{"compound": "vacuum-separated HfO₂ (001) slab containing 7 cation planes and constructed from the non-centrosymmetric orthorhombic structure (space group Pca2_1)", "system": "polar axis [001], no adsorbates, faces labeled by the initial (as-cut) polarization direction", "method": "r²SCAN+rVV10", "remark": "this method missed its lab check; the film left that phase as it relaxed, and what it became depends on the search", "relaxation of the metal-layer spacing d_3,4 compared with the bulk crystal (first layer on the positive side of the polarization) [%]": 3.4, "relaxation of the metal-layer spacing d_4,5 compared with the bulk crystal (first layer on the positive side of the polarization) [%]": 3.4, "relaxation of the metal-layer spacing d_6,7 compared with the bulk crystal (first layer on the positive side of the polarization) [%]": 4.4}